Simulation summary

[r2SCAN] YSc2MgN (space group P4/mmm): quadrupole coupling size (N) = 0.068 MHz, highest NQR line (N) = 0.051 MHz
[r2SCAN] Ca₂Zn₂Al (space group Immm, #71): quadrupole coupling size (Zn) = 8.34 MHz, highest NQR line (Zn) = 2.31 MHz, field gradient Vzz (Al) = 1.56 ×10²¹ V/m², field gradient's asymmetry (Al) = 0.10, quadrupole coupling size (Al) = 5.52 MHz, highest NQR line (Al) = 1.65 MHz
[r2SCAN] Na₂MnZr₂S₆ (space group C2/m, #12): quadrupole coupling size (Mn) = 11.8 MHz, highest NQR line (Mn) = 3.31 MHz, field gradient Vzz (Zr) = 0.35 ×10²¹ V/m², field gradient's asymmetry (Zr) = 0.56, quadrupole coupling size (Zr) = 1.48 MHz, highest NQR line (Zr) = 0.421 MHz
[r2SCAN] Ta₄CoRh (space group P4/mcc, #124): quadrupole coupling size (Co) = 25.5 MHz, highest NQR line (Co) = 5.46 MHz, field gradient Vzz (Rh) = -4.45 ×10²¹ V/m², field gradient's asymmetry (Rh) = 0.00
[r2SCAN] La₄Zn₂InAl (space group R3̄m, #166): quadrupole coupling size (In) = 15.6 MHz, highest NQR line (In) = 2.60 MHz, field gradient Vzz (Al) = -0.11 ×10²¹ V/m², field gradient's asymmetry (Al) = 0.00, quadrupole coupling size (Al) = 0.374 MHz, highest NQR line (Al) = 0.112 MHz
[r2SCAN] SrPtAl (space group P2₁3, #198): quadrupole coupling size (Al) = 16.3 MHz, highest NQR line (Al) = 4.88 MHz
[r2SCAN+rVV10] KHo2CuSe4 (space group Cmcm): quadrupole coupling size (Cu) = 14.0 MHz, highest NQR line (Cu) = 7.83 MHz
[r2SCAN+rVV10] KLiNbBr₆ (space group C2/c, #15): quadrupole coupling size (Li) = 0.011 MHz, highest NQR line (Li) = 0.006 MHz, field gradient Vzz (Nb) = 13.8 ×10²¹ V/m², field gradient's asymmetry (Nb) = 0.56, quadrupole coupling size (Nb) = 107 MHz, highest NQR line (Nb) = 17.3 MHz
[r2SCAN+rVV10] GaMo₄Te₈ (space group F4̄3m, #216): quadrupole coupling size (Mo) = 1.16 MHz, highest NQR line (Mo) = 0.326 MHz
[r2SCAN] Ba₂Sn₃Ge₂ (space group C2/m, #12): quadrupole coupling size (Ge) = 8.59 MHz, highest NQR line (Ge) = 1.42 MHz
[r2SCAN] HfZr₂NiIr₂Al₃ (space group Amm2, #38): quadrupole coupling size (Zr) = 28.1 MHz, highest NQR line (Zr) = 8.29 MHz, field gradient Vzz (Ni) = 2.77 ×10²¹ V/m², field gradient's asymmetry (Ni) = 0.18, quadrupole coupling size (Ni) = 10.8 MHz, highest NQR line (Ni) = 5.45 MHz
[r2SCAN] LuCuW₂O₈ (space group P2/c, #13): quadrupole coupling size (Cu) = 10.4 MHz, highest NQR line (Cu) = 5.62 MHz, field gradient Vzz (W) = 21.5 ×10²¹ V/m², field gradient's asymmetry (W) = 0.73
[r2SCAN+U+rVV10] KCuSbI₆ (space group C2, #5): quadrupole coupling size (Cu) = 11.4 MHz, highest NQR line (Cu) = 6.48 MHz, field gradient Vzz (Sb) = 2.78 ×10²¹ V/m², field gradient's asymmetry (Sb) = 0.23, quadrupole coupling size (Sb) = 36.4 MHz, highest NQR line (Sb) = 10.8 MHz
[r2SCAN+rVV10] Cs₂TeI₄Cl₂ (space group I4/mmm, #139): quadrupole coupling size (Cl) = 34.0 MHz, highest NQR line (Cl) = 17.0 MHz
[r2SCAN+rVV10] C₂₆H₁₈Br₂Cl₂CuN₄O₆S₂ (space group P1̄, #2): quadrupole coupling size (S) = 7.76 MHz, highest NQR line (S) = 3.89 MHz, field gradient Vzz (Br) = 75.3 ×10²¹ V/m², field gradient's asymmetry (Br) = 0.07, quadrupole coupling size (Br) = 562 MHz, highest NQR line (Br) = 281 MHz
[r2SCAN+rVV10] RbNaInI₃ (space group P2₁/m, #11): quadrupole coupling size (Na) = 0.777 MHz, highest NQR line (Na) = 0.404 MHz, field gradient Vzz (In) = -7.42 ×10²¹ V/m², field gradient's asymmetry (In) = 0.52, quadrupole coupling size (In) = 139 MHz, highest NQR line (In) = 22.6 MHz
[r2SCAN] kalsilite (KAlSiO₄) (space group P6₃, #173): quadrupole coupling size (Al) = 1.41 MHz, highest NQR line (Al) = 0.422 MHz, field gradient Vzz (Si) = 0.40 ×10²¹ V/m², field gradient's asymmetry (Si) = 0.00
[r2SCAN] ZrCoCuSi₂ (space group I4̄m2, #119): quadrupole coupling size (Co) = 25.6 MHz, highest NQR line (Co) = 5.49 MHz, field gradient Vzz (Cu) = 0.69 ×10²¹ V/m², field gradient's asymmetry (Cu) = 0.00, quadrupole coupling size (Cu) = 3.65 MHz, highest NQR line (Cu) = 1.82 MHz
[r2SCAN] SrRuRhSb₂ (space group I4̄m2, #119): quadrupole coupling size (Ru) = 33.0 MHz, highest NQR line (Ru) = 9.90 MHz, field gradient Vzz (Rh) = -1.33 ×10²¹ V/m², field gradient's asymmetry (Rh) = 0.00, field gradient Vzz (Sb) = 10.8 ×10²¹ V/m², field gradient's asymmetry (Sb) = 0.61
[r2SCAN] Ta₅GaB₂ (space group I4/mcm, #140): quadrupole coupling size (B) = 0.708 MHz, highest NQR line (B) = 0.355 MHz
[r2SCAN] Er3ONS2 (space group C2/m): quadrupole coupling size (N) = 0.884 MHz, highest NQR line (N) = 0.749 MHz
[r2SCAN+U] CoCrGeO₆ (space group P4₂nm, #102): quadrupole coupling size (Cr) = 23.1 MHz, highest NQR line (Cr) = 13.0 MHz, field gradient Vzz (Ge) = -2.09 ×10²¹ V/m², field gradient's asymmetry (Ge) = 0.78, quadrupole coupling size (Ge) = 9.91 MHz, highest NQR line (Ge) = 1.57 MHz
[r2SCAN] Ag3Zn2Al2 (space group P-1): quadrupole coupling size (Al) = 5.04 MHz, highest NQR line (Al) = 1.44 MHz
[r2SCAN+rVV10] CsTaSiS₅ (space group P1̄, #2): quadrupole coupling size (Ta) = 813 MHz, highest NQR line (Ta) = 173 MHz, field gradient Vzz (Si) = 2.19 ×10²¹ V/m², field gradient's asymmetry (Si) = 0.70
[r2SCAN+U] ZnVF₆ (space group C2/m, #12): quadrupole coupling size (V) = 13.8 MHz, highest NQR line (V) = 2.95 MHz
[r2SCAN+rVV10] CsAg₂Br₂Cl (space group Cmcm, #63): quadrupole coupling size (Cl) = 8.74 MHz, highest NQR line (Cl) = 4.52 MHz
[r2SCAN] HfZr₆Ti (space group Amm2, #38): quadrupole coupling size (Ti) = 9.14 MHz, highest NQR line (Ti) = 1.96 MHz
[r2SCAN+U] HfVO₄ (space group C2/m, #12): quadrupole coupling size (V) = 7.59 MHz, highest NQR line (V) = 1.58 MHz
[r2SCAN+rVV10] Sr₃NbAs₃O (space group Pnma, #62): quadrupole coupling size (O) = 0.253 MHz, highest NQR line (O) = 0.071 MHz
[r2SCAN+U] Ba₂La₂CoTe₂O₁₂ (space group R3̄, #148): quadrupole coupling size (La) = 16.4 MHz, highest NQR line (La) = 3.52 MHz, field gradient Vzz (Co) = 8.94 ×10²¹ V/m², field gradient's asymmetry (Co) = 0.00, quadrupole coupling size (Co) = 90.8 MHz, highest NQR line (Co) = 19.4 MHz
[r2SCAN] NbMn₄P₂ (space group P4₂/mnm, #136): quadrupole coupling size (Mn) = 28.9 MHz, highest NQR line (Mn) = 8.58 MHz, field gradient Vzz (P) = 3.07 ×10²¹ V/m², field gradient's asymmetry (P) = 0.19
[r2SCAN] La2MnRh4Ge3 (space group P-4m2): quadrupole coupling size (Mn) = 17.6 MHz, highest NQR line (Mn) = 5.27 MHz